LaScZn<sub>8</sub>Ga<sub>4</sub> (space group C2/m, #12) / r²SCAN / mean bond length at the Sc site for 16-fold coordination: 3.264 Å / mean bond length at the La site for 16-fold coordination: 3.268 Å